According to r2SCAN+rVV10, a free-standing (111) film of 8 cation layers cut from polar orthorhombic (Pca21) ZrO2 (polar axis c, with 1 × (F⁻ added on the positive face and O replaced by F on the negative face) per 46 Å² cell) (remark: not checked against measurements) has a surface energy (mean of both faces, relative to the crystal and free HF and H2O at 0 K) of 1.00 J/m^2, an E − E_ref (ref.: bulk monoclinic P21/c with isolated HF and H₂O at 0 K) of 212.5 meV per cation, an energy of the parent bulk crystal relative to the bulk monoclinic (P21/c) phase of 34.8 meV per cation, a total-energy change from the pristine slab per charge pair introduced at the surfaces, with HF as reactant and H₂O as product (negative = exothermic) of -3.914 eV, a ΔE_vac (P+ surface minus P− surface) of 0.29 eV and a change in ionization potential relative to the bare film (from the bulk VBM, averaged over both surfaces) of -0.15 eV.
At the PBEsol on r2SCAN+rVV10 geometries level, a self-standing CeO₂(110) film of 8 cationic layers derived from the bulk Fm-3m fluorite structure (with 2 × (O added as a peroxide) on each face per 42 Å² cell) (remark: not checked against measurements) shows a surface energy (mean of both faces, relative to the crystal and free O2 at 0 K) of 1.26 J/m^2, an energy relative to the bulk cubic (fluorite, Fm-3m) phase and free O2 at 0 K of 410.4 meV per cation, a peroxide formation energy per added O, referenced to the clean slab and O₂ (negative = exothermic) of 0.141 eV and a magnitude of the vacuum potential step across the slab of 0.00 eV.
At the r2SCAN+rVV10//rev-vdW-DF2 level, the (201) face of IrSi (iridium monosilicide) (Pnma) (outer planes as cut: IrSi/Ir/Si/Si at depths of 0.0/0.2/0.6/0.9 Å, axes: 5.6 × 3.3 × 6.3 Å) (remark: not checked against measurements) shows a surface energy of 2.85 J/m^2.
According to r2SCAN on r2SCAN+rVV10 geometries, a vacuum-separated Hf₀.₅Zr₀.₅O₂ (1̄01) slab containing 8 cation layers and constructed from the monoclinic structure (space group P21/c) (Hf and Zr in alternate planes, with 1 × (O replaced by NH) on each face per 35 Å² cell) (remark: not checked against measurements) has a surface energy (mean of both faces, relative to the crystal and free NH3 and H2O at 0 K) of 1.99 J/m^2, an E − E_ref (ref.: bulk monoclinic P21/c with isolated NH₃ and H₂O at 0 K) of 543.3 meV per cation and a total-energy change per substitution of NH for O on the bare film, with uptake of NH₃ and release of H₂O (negative when energetically favoured) of 1.006 eV.
According to PBEsol on r2SCAN+rVV10 geometries, free-standing rs-MgO(110) (bulk space group Fm-3m, thickness of 10 cation layers) (2×2 cell, with 1 × (O replaced by 2 Cl) on each face per 50 Å² cell) (remark: not checked against measurements) has a surface energy (mean of both faces, relative to the crystal and free HCl and H2O at 0 K) of 1.40 J/m^2, an energy relative to the bulk rock salt (Fm-3m) phase and free HCl and H2O at 0 K of 217.1 meV per cation, a reaction energy relative to the bare film per O replaced by 2 Cl, consuming HCl and releasing H₂O (negative if favorable) of -2.975 eV and a magnitude of the vacuum potential step across the slab of 0.01 eV.
At the RPBE//rev-vdW-DF2 level, the (101̄1) face of NbSi₂ (niobium disilicide) (P6₄22) (outer planes as cut: Nb/NbSi/Si/Si at depths of 0.0/0.6/1.1/1.7 Å) (remark: not checked against measurements) shows a surface energy (at mid-range chemical potentials) of 2.56 J/m^2.
At the optB88-vdW//rev-vdW-DF2 level, the (111) face of ZrSi₂ (zirconium disilicide) (Cmcm) (outer planes as cut: Si/Si2/Si/Zr at depths of 0.0/0.8/1.6/1.7 Å, axes: 3.7 × 14.8 × 3.7 Å) (remark: not checked against measurements) shows a surface energy (at mid-range chemical potentials) of 2.01 J/m^2.
According to PBEsol on r2SCAN+rVV10 geometries, free-standing rs-GaN(100) (bulk space group Fm-3m, thickness of 6 cation layers) (bare) (remark: not checked against measurements) has a surface energy (mean of both faces) of 1.05 J/m^2, an energy relative to bulk wurtzite (P63mc) of 1066.9 meV per cation, an energy of the crystal that it was cut from relative to the bulk wurtzite (P63mc) phase of 873.2 meV per cation and a magnitude of the vacuum potential step across the slab of 0.00 eV.